First-principles data

formula	symmetry	system	measured	theory	result
V₂W₃Sn	P4/nmm, no. 129	-	-	r2SCAN	density 12.70 g cm⁻³; energy relative to competing phases 115 meV/atom; cohesive energy (E_coh) 6.07 eV per atom; electronic density of states at the Fermi level N(E_F) 0.56 per eV per atom
pre-perovskite PbTiO3	I4/m	-	PbTiO3 (P4mm): density = 7.72 g/cm³ (ceramic)	r2SCAN	density 6.84 g cm⁻³; energy relative to competing phases 5 meV/atom; cohesive energy (E_coh) 5.74 eV per atom
Mg₄MnTaN₆	Cm, no. 8	-	-	r2SCAN	density 4.63 g cm⁻³; energy relative to competing phases 101 meV/atom; cohesive energy (E_coh) 4.87 eV per atom
CaMnSiO₅	C2/c, no. 15	-	-	r2SCAN	density 3.90 g cm⁻³; energy relative to competing phases 2 meV/atom; cohesive energy (E_coh) 5.83 eV per atom
Hf₃Zn₃N	Fd3̄m, no. 227	-	-	r2SCAN	density 11.63 g cm⁻³; energy relative to competing phases -33 meV/atom; cohesive energy (E_coh) 4.84 eV per atom; electronic density of states at the Fermi level N(E_F) 0.46 per eV per atom
Ba2AlNbO6	R-3m	-	-	r2SCAN	density 6.06 g cm⁻³; energy relative to competing phases 37 meV/atom; cohesive energy (E_coh) 6.31 eV per atom
FeGaSiO₅	Pnma, no. 62	-	-	r2SCAN	density 4.20 g cm⁻³; energy relative to competing phases 50 meV/atom; cohesive energy (E_coh) 5.56 eV per atom
Na2Sn(OH)6	R-3	-	density = 3.03 g/cm³ (given as specific gravity)	r2SCAN+rVV10	density 3.19 g cm⁻³; energy relative to competing phases 9 meV/atom; cohesive energy (E_coh) 3.91 eV per atom
OsIn₂Ga	P4₂/mnm, no. 136	-	-	r2SCAN+rVV10	density 9.71 g cm⁻³; energy relative to competing phases -5 meV/atom; cohesive energy (E_coh) 4.36 eV per atom
La₃BiO₂	I4/mmm, no. 139	-	-	r2SCAN	density 7.60 g cm⁻³; energy relative to competing phases 96 meV/atom; cohesive energy (E_coh) 5.71 eV per atom; electronic density of states at the Fermi level N(E_F) 0.63 per eV per atom
Ir₃Sn₇	Im3̄m, no. 229	-	-	r2SCAN	density 11.16 g cm⁻³; energy relative to competing phases 23 meV/atom; cohesive energy (E_coh) 4.67 eV per atom; electronic density of states at the Fermi level N(E_F) 0.09 per eV per atom
MnTiO₄	P4₂/m, no. 84	-	-	r2SCAN+U	density 3.82 g cm⁻³; energy relative to competing phases 53 meV/atom
PtCu2Au5	P4/mmm	-	-	r2SCAN	density 17.17 g cm⁻³; energy relative to competing phases 27 meV/atom; cohesive energy (E_coh) 3.86 eV per atom; electronic density of states at the Fermi level N(E_F) 0.23 per eV per atom
ZnBeS₂	Cm, no. 8	-	-	r2SCAN	density 3.41 g cm⁻³; cohesive energy (E_coh) 3.87 eV per atom
NaCl-type zirconium monoarsenide	-	-	-	r2SCAN	density 6.78 g cm⁻³; energy relative to competing phases 65 meV/atom; cohesive energy (E_coh) 5.55 eV per atom; electronic density of states at the Fermi level N(E_F) 0.50 per eV per atom
Ni₂₇MnO₂₈	C2/m, no. 12	-	-	r2SCAN+U	density 6.72 g cm⁻³; energy relative to competing phases 2 meV/atom
Ba₂ThTe₄	I4̄2d, no. 122	-	-	r2SCAN+rVV10	density 6.81 g cm⁻³; energy relative to competing phases 28 meV/atom; cohesive energy (E_coh) 4.78 eV per atom
magnesium silicon arsenide	Pna2₁, no. 33	-	-	LAK	density 3.48 g cm⁻³; energy relative to competing phases -36 meV/atom
Mn₂ThU₇N₁₆	Amm2, no. 38	-	-	r2SCAN	density 11.53 g cm⁻³; energy relative to competing phases 40 meV/atom; cohesive energy (E_coh) 6.36 eV per atom
CaCdTe₂	Pna2₁, no. 33	-	-	r2SCAN+rVV10	density 5.60 g cm⁻³; energy relative to competing phases 97 meV/atom; cohesive energy (E_coh) 3.26 eV per atom
Ga₈Ti₇WO₂₈	P1, no. 1	-	-	HSE06	density 4.53 g cm⁻³
In11Se16	P3m1	no spin	-	r2SCAN+rVV10	density 5.50 g cm⁻³; cohesive energy (E_coh) 3.30 eV per atom; electronic density of states at the Fermi level N(E_F) 0.14 per eV per atom
CaCdIn₄Se₄S₄	F4̄3m, no. 216	-	-	r2SCAN+rVV10	density 4.90 g cm⁻³; cohesive energy (E_coh) 3.55 eV per atom
BaIrSi	P2₁3, no. 198	-	-	r2SCAN	density 8.11 g cm⁻³; energy relative to competing phases 90 meV/atom; cohesive energy (E_coh) 5.36 eV per atom; electronic density of states at the Fermi level N(E_F) 0.70 per eV per atom
Ta2Se	P4/nmm	-	-	r2SCAN	density 12.50 g cm⁻³; energy relative to competing phases 6 meV/atom; cohesive energy (E_coh) 6.67 eV per atom; electronic density of states at the Fermi level N(E_F) 0.68 per eV per atom
CuNi(CN)4	Cmcm	-	-	r2SCAN+rVV10	density 2.60 g cm⁻³; energy relative to competing phases 406 meV/atom; cohesive energy (E_coh) 5.52 eV per atom
TaFeRuAl	F-43m	-	-	r2SCAN	density 11.09 g cm⁻³; energy relative to competing phases 31 meV/atom; cohesive energy (E_coh) 6.16 eV per atom
LaAcN2	Pmm2	-	-	r2SCAN+rVV10	density 8.20 g cm⁻³; energy relative to competing phases 4 meV/atom; cohesive energy (E_coh) 5.88 eV per atom
Pb5Hf4ZrO15	R-3	-	-	r2SCAN	density 7.93 g cm⁻³; energy relative to competing phases 59 meV/atom; cohesive energy (E_coh) 6.23 eV per atom
CoPt₂Cu	P4/mmm, no. 123	-	-	r2SCAN	density 15.75 g cm⁻³; energy relative to competing phases 19 meV/atom; cohesive energy (E_coh) 5.15 eV per atom; electronic density of states at the Fermi level N(E_F) 0.45 per eV per atom
Ba₈O(O₂)₇	P4/nmm, no. 129	-	-	r2SCAN	density 5.67 g cm⁻³; energy relative to competing phases 5 meV/atom; cohesive energy (E_coh) 4.70 eV per atom
LiCaCd₃InO₆	C2, no. 5	-	-	r2SCAN	density 6.60 g cm⁻³; energy relative to competing phases 22 meV/atom; cohesive energy (E_coh) 3.98 eV per atom